Computed values

Pd6CuZn in P4/mmm
functional: DFT-r2SCAN
mean Pd Bader volume: 15.4 Å^3
mean Cu Bader volume: 11.2 Å^3
mean Zn Bader volume: 11.0 Å^3

NaRh2GeAs in I4mm
functional: DFT-r2SCAN
plasma frequency: 4.13 eV
root-mean-square Fermi velocity: 6.70 ×10⁵ m/s
λ × ρ0: 19.7 ×10⁻¹⁶ Ω m²
ħω_p,min: 3.63 eV
largest principal plasma frequency: 4.98 eV
electrical resistivity times electron mean free path (ρ·λ) for transport along the best axis: 15.1 ×10⁻¹⁶ Ω m²

Ca2MgSi2O7 in P21/c
functional: DFT-r2SCAN
elastic constant C44: 44.0 GPa
elastic constant C55: 45.7 GPa
elastic constant C66: 46.8 GPa
elastic constant C15: 15.9 GPa
elastic constant C25: 11.6 GPa
elastic constant C35: 13.3 GPa

Ni3Pd5 in P4/mmm
functional: DFT-r2SCAN
intensity reflection coefficient at 450 nm: 64 %
intensity reflection coefficient at 550 nm: 69 %
intensity reflection coefficient at 633 nm: 72 %
intensity reflection coefficient at 650 nm: 72 %

BaNi3Cu2 in P6/mmm
functional: DFT-r2SCAN
electric field gradient Vzz at Ba: 9.31 ×10²¹ V/m²
EFG asymmetry (Ba): 0.00
Ba quadrupolar coupling magnitude: 53.1 MHz
highest NQR transition frequency for Ba: 26.6 MHz
electric field gradient Vzz at Ni: 2.61 ×10²¹ V/m²
EFG asymmetry (Ni): 0.69

FePSe in P21/c
functional: DFT-r2SCAN
energy above the convex hull: 3 meV/atom
cohesive energy per atom: 3.91 eV per atom
mass per unit volume: 6.31 g cm⁻³
measured: density = 6.2 g/cm³ (arsenopyrite type, 298 K, X-ray density)

Am2AtBr3 in P63mc
functional: r²SCAN+rVV10
net magnetic moment μ: 2.33 Bohr magnetons per atom

Y2MgCu2 in Immm
functional: DFT-r2SCAN
average Y Bader charge: 1.45 e
average Mg Bader charge: 1.08 e
average Cu Bader charge: -1.99 e

Sr2Mg3Ga in R-3m
functional: DFT-r2SCAN
partial DOS of Sr 4d states at EF per eV and Sr atom: 0.93
partial DOS of Ga 4s states at EF per eV and Ga atom: 0.040
partial DOS of Ga 4p states at EF per eV and Ga atom: 0.66

LiPuO4 in P21/c
functional: r²SCAN+U
unsigned on-site spin magnetic moment (Pu, w/ SOC): 0.93 μ_B

ordered ZrGa0.5Al2.5 in Pbam
functional: DFT-r2SCAN
Ga quadrupolar coupling magnitude: 26.3 MHz
highest NQR transition frequency for Ga: 13.2 MHz

La12ScAl3 in P4/mmm
functional: DFT-r2SCAN
plasma frequency: 2.92 eV
root-mean-square Fermi velocity: 2.88 ×10⁵ m/s
λ × ρ0: 18.3 ×10⁻¹⁶ Ω m²
ħω_p,min: 2.69 eV
largest principal plasma frequency: 3.03 eV
electrical resistivity times electron mean free path (ρ·λ) for transport along the best axis: 17.1 ×10⁻¹⁶ Ω m²

CaHf4N5 in R-3m
functional: DFT-r2SCAN
volume per atom: 12.1 Å3/atom

Cu3F8 in P21/c
functional: DFT-r2SCAN
μ0M: 0.27 T

Mg2MnWO6 in P21/c
functional: DFT-HSE06
calculated band gap: 2.76 eV

K2CdGe2O6 in C2221
functional: DFT-HSE06
calculated minimum vertical gap between the valence and conduction bands: 4.22 eV
calculated Eg^SOC: 4.22 eV